First-principles data

interstitial H at the coincidence interface of tetragonal MoSi2(110) with TiN(001), energetically preferred site, 1.06 nm² of interface per solute atom, 6:12 surface cells matched at 1.7°, mismatch strain of 2.7% and -3.8% taken up by TiN; r2SCAN meta-GGA (remark: an idealized interface, with no sites tried inside the TiN); shortest H-Mo distance from the solute 1.74 angstrom; shortest H-Si distance from the solute 1.89 angstrom; shortest H-Ti distance from the solute 1.96 angstrom; shortest H-N distance from the solute 2.05 angstrom; net Bader charge of the H solute -0.47 e; Voronoi atomic volume of segregated H 8.6 Å³